TASK on r2SCAN geometries run on tantalum-doped R3m InGaZnO4 with a dopant concentration of 3.1×10²¹ cm⁻³ (25% of the indium sites), Ga and Zn ordered into separate layers, periodic impurities in the neutral charge state, lattice vectors from r2SCAN before doping, SOC off (remark: not checked against measurements; dopant states pin the Fermi level, so the carrier count is an estimate) finished: Fermi energy measured from the bottom of the conduction band for rigid filling of the undoped host bands with as many electrons = 1.690 eV, Fermi-level density of states N(EF) for the same number of electrons in rigid host bands = 2.8e+21 per eV per cm³
LAK on r2SCAN geometries run on Si3Ge (P-4m2) with As on 2.08% of the Ge sites (2.5×10²⁰ cm⁻³), ordered alloy, periodic array of neutral dopants, at the undoped r2SCAN lattice, no spin-orbit coupling (remark: not checked against measurements; the sampled k-points may miss some valleys) finished: Fermi level relative to the conduction band minimum = 0.225 eV
LAK on r2SCAN geometries run on cubic SiC (3C, F-43m) doped with 4.5×10²⁰ cm⁻³ Sb (0.926% of the Si sites), regularly spaced neutral dopants, constrained to the pristine r2SCAN cell, no SO coupling (remark: not checked against measurements) finished: penetration of the Fermi level into the conduction band of the impurity-free host with as many electrons in a uniform positive background = 0.296 eV
HSE06 on r2SCAN geometries run on Ge-doped InP (F-43m, 7.3×10²⁰ cm⁻³, 3.7% of In sites substituted), periodically repeated neutral impurity, at the pure host's r2SCAN+rVV10 lattice constants, SOC not included (remark: not checked against measurements) finished: penetration of the Fermi level into the conduction band of the impurity-free host with as many electrons in a uniform positive background = 1.020 eV